First-principles data

compound & symmetry & theory & direction-averaged hole mass m_h (harmonic mean) [mₑ] \\
\hline
Pb4SSeTe2 & Imma & PBEsol & 0.102 \\